Computed values

Q: What does harmonic transition-state theory on RPBE//rev-vdW-DF2 give for the reaction Ni(Cp)* → Ni* + (Cp)* on Al/Ni-terminated NiAl(110)?
A: The lg(k$_{fwd}$/s⁻¹) at 200 °C is -8.8, the lg(k$_{fwd}$/s⁻¹) at 300 °C is -5.1, the lg(k$_{fwd}$/s⁻¹) at 400 °C is -2.4 and the common logarithm of the rate constant of the back reaction in s⁻¹ per site, at 300 °C and unit coverages is 10.8.

Q: What does r2SCAN+rVV10 give for a bilayer of H-WSTe (S-W-Te from the bottom) on WSe2 with its upper layer shifted 5/12 of the cell's long diagonal from AbA AcA stacking (sites lettered from the bottom, anions in capitals, strained to a common lattice, AbA BaB is at 1/3) (remark: not checked against measurements)?
A: The energy difference ΔE with respect to the AbA BaB stacking order is 9.46 meV per unit cell, the van der Waals gap (distance between facing atomic planes) is 3.227 Å and the electrostatic potential step Δφ across the slab (vacuum above minus below) is 1412.1 mV.

Q: What does r2SCAN-D4//PBE0-D3(BJ) give for the gas-phase reaction Fe(Me-amd)3 + H2O → Fe(OH)(Me-amd)2 + HMe-amd (Me-amd: N,N'-dimethylacetamidinato) (remark: not checked against measurements; the saddle lies below the separated products; a ground state's spin is unsure; the barrier from the reactants' complex may be much higher)?
A: The enthalpy of activation, ΔH‡, at T = 298 K for a single step, with separated reactants as the zero of enthalpy is -2.7 kJ mol⁻¹.

Q: What does PBE0-D3(BJ)//ωB97X-D3(BJ) give for the gas-phase dissociative ionization e⁻ + GeCl2(NMe2)2 → GeCl2(NMe2) + NMe2⁺ + 2 e⁻ (remark: not checked against measurements; a ground state's spin is unsure; the ion is taken intact, though it has a lower isomer)?
A: The thermochemical threshold E$_{th}$(0 K) is 11.49 eV.

Q: What does rev-vdW-DF2 give for Mo(NH)(CO)* dissociation to Mo(NH)* + CO* on β-Mo$_{2}$N(001) (Mo/N termination) (remark: this method missed its lab check; an earlier saddle may be higher)?
A: The E$_{TS}$ − E$_{IS}$, with the adsorbed reactant as initial state is 0.62 eV.

Task: estimate the RPBE//rev-vdW-DF2 result for the reaction Al(CH3CH(CH2)CH3)F2* → AlF2* + CH3CH(CH2)CH3* on Al-terminated RuAl(100) (remark: this method puts whole depositions too far uphill).
Answer: energy change of the surface reaction, each species adsorbed on its own 0.77 eV

Q: What does r2SCAN + harmonic transition-state theory give for non-defect O atom near the interface of a-InGaZnO$_{4}$ with an a-Al$_{2}$O$_{3}$ overlayer (2.4 Å into the amorphous InGaZnO4 from interface 1, total charge +1, reaction: O-H → H on another O, sought towards the channel's middle) (remark: one path at one site in one model; may include a change elsewhere in the stack; an end point may not be fully relaxed; the products have a lower arrangement; only H's modes are counted, with one too many at the saddle; no tunnelling; not checked against measurements)?
A: The ratio of reverse rate constants for H and D, k$_{r}$(H)/k$_{r}$(D), at 125 °C is 0.9 and the ratio of reverse rate constants for H and D, k$_{r}$(H)/k$_{r}$(D), at 400 °C is 0.9.

Task: estimate the HSE06 hybrid DFT result for (Li, Si)-codoped w-GaN with Li on 4.17% and Si on 8.33% of cation sites (stress-free, Ga$_{42}$Si$_{4}$Li$_{2}$N$_{48}$ SQS supercell, one configuration, monodomain) (remark: not checked against measurements).
Answer: elastic stiffness constant C$_{11}$ 357 GPa, elastic stiffness constant C$_{12}$ 127 GPa, elastic stiffness constant C$_{13}$ 94 GPa, elastic stiffness constant C$_{33}$ 392 GPa and elastic stiffness constant C$_{44}$ 100 GPa